formula  system  method  remark  calculated change in the gap between the host-like VBM and CBM on doping [eV]
InGaZnO<sub>4</sub> (space group R3m) with 6.25% W substitution on the In sublattice (7.7×10²⁰ cm⁻³)  crystal with Ga and Zn in separate layers, periodic array of neutral dopants, at the undoped r2SCAN lattice, site symmetry 3m, no spin-orbit coupling  r²SCAN  the same calculation in HSE06 missed its lab check; dopant states pin the Fermi level, so the carrier count is an estimate  0.008